Computed values

* cubic boron arsenide, Cu on the B site, net magnetization 1 μB (q = -1), 0 μB (q = -2): DD-r2SCAN (remark: such values missed their lab check) Eem^vert (e⁻ capture, initial q = -1) 0.76 eV, Franck-Condon photoionization energy for electron release from charge -2 0.97 eV, vertical emission energy for radiative capture of a hole by the defect in charge state -2 0.91 eV, vertical valence-band-to-defect transition energy, initial charge -1 1.12 eV
* diamond cubic Si [Fd-3m], As_Si-As_Si associate, spin magnetic moments of 0 and 1 μB in charge states +2 and +1, respectively: HSE (remark: the pair isn't bound at some charges; such energies were too low in their lab check) Eem^vert (e⁻ capture, initial q = +2) 0.42 eV, Franck-Condon photoionization energy for electron release from charge +1 0.80 eV, vertical emission energy for radiative capture of a hole by the defect in charge state +1 0.33 eV, vertical valence-band-to-defect transition energy, initial charge +2 0.72 eV